Calculated properties

CaHfRh2 in Fm-3m, #225 | DFT-r2SCAN | avg. imaginary dielectric constant from band-to-band transitions (800–2500 nm) 33.7 | volume-normalized absorption cross-section of a small spherical particle in water, averaged over λ = 700–1350 nm 6.1 μm² per μm³ | volume-normalized absorption cross-section of a small spherical particle in water, averaged over λ = 400–700 nm 23.5 μm² per μm³
cubic BaOsO3 | DFT-r2SCAN | avg. imaginary dielectric constant from band-to-band transitions (800–2500 nm) 14.0 | volume-normalized absorption cross-section of a small spherical particle in water, averaged over λ = 700–1350 nm 20.9 μm² per μm³ | volume-normalized absorption cross-section of a small spherical particle in water, averaged over λ = 400–700 nm 13.7 μm² per μm³
SrYPt in Pnma, #62 | DFT-r2SCAN | avg. imaginary dielectric constant from band-to-band transitions (800–2500 nm) 25.4 | volume-normalized absorption cross-section of a small spherical particle in water, averaged over λ = 700–1350 nm 6.7 μm² per μm³ | volume-normalized absorption cross-section of a small spherical particle in water, averaged over λ = 400–700 nm 28.5 μm² per μm³
SrAu2Al2 in I4/mmm, #139 | DFT-r2SCAN | avg. imaginary dielectric constant from band-to-band transitions (800–2500 nm) 24.0 | volume-normalized absorption cross-section of a small spherical particle in water, averaged over λ = 700–1350 nm 5.2 μm² per μm³ | volume-normalized absorption cross-section of a small spherical particle in water, averaged over λ = 400–700 nm 21.0 μm² per μm³
O1-LiTiS2 | DFT-r2SCAN | avg. imaginary dielectric constant from band-to-band transitions (800–2500 nm) 6.3 | volume-normalized absorption cross-section of a small spherical particle in water, averaged over λ = 700–1350 nm 14.4 μm² per μm³ | volume-normalized absorption cross-section of a small spherical particle in water, averaged over λ = 400–700 nm 7.0 μm² per μm³
Na7Pd4As in P3m1, #156 | DFT-r2SCAN | avg. imaginary dielectric constant from band-to-band transitions (800–2500 nm) 26.1 | volume-normalized absorption cross-section of a small spherical particle in water, averaged over λ = 700–1350 nm 9.4 μm² per μm³ | volume-normalized absorption cross-section of a small spherical particle in water, averaged over λ = 400–700 nm 41.2 μm² per μm³
LiMg2Pt in Fm-3m | DFT-r2SCAN | avg. imaginary dielectric constant from band-to-band transitions (800–2500 nm) 27.8 | volume-normalized absorption cross-section of a small spherical particle in water, averaged over λ = 700–1350 nm 2.6 μm² per μm³ | volume-normalized absorption cross-section of a small spherical particle in water, averaged over λ = 400–700 nm 34.9 μm² per μm³
LuMo6Se8 Chevrel phase | DFT-r2SCAN | avg. imaginary dielectric constant from band-to-band transitions (800–2500 nm) 3.8 | volume-normalized absorption cross-section of a small spherical particle in water, averaged over λ = 700–1350 nm 1.3 μm² per μm³ | volume-normalized absorption cross-section of a small spherical particle in water, averaged over λ = 400–700 nm 7.0 μm² per μm³
IrInSn in F-43m | DFT-r2SCAN | avg. imaginary dielectric constant from band-to-band transitions (800–2500 nm) 17.2 | volume-normalized absorption cross-section of a small spherical particle in water, averaged over λ = 700–1350 nm 6.0 μm² per μm³ | volume-normalized absorption cross-section of a small spherical particle in water, averaged over λ = 400–700 nm 23.0 μm² per μm³
MgAg8Sb in P4/m, #83 | DFT-r2SCAN | avg. imaginary dielectric constant from band-to-band transitions (800–2500 nm) 45.4 | volume-normalized absorption cross-section of a small spherical particle in water, averaged over λ = 700–1350 nm 3.1 μm² per μm³ | volume-normalized absorption cross-section of a small spherical particle in water, averaged over λ = 400–700 nm 21.0 μm² per μm³
MgHf2S4 in P2/m, #10 | DFT-r2SCAN | avg. imaginary dielectric constant from band-to-band transitions (800–2500 nm) 4.6 | volume-normalized absorption cross-section of a small spherical particle in water, averaged over λ = 700–1350 nm 21.6 μm² per μm³ | volume-normalized absorption cross-section of a small spherical particle in water, averaged over λ = 400–700 nm 7.9 μm² per μm³
Nb2C in Pnma | DFT-r2SCAN | avg. imaginary dielectric constant from band-to-band transitions (800–2500 nm) 39.8 | volume-normalized absorption cross-section of a small spherical particle in water, averaged over λ = 700–1350 nm 4.0 μm² per μm³ | volume-normalized absorption cross-section of a small spherical particle in water, averaged over λ = 400–700 nm 11.4 μm² per μm³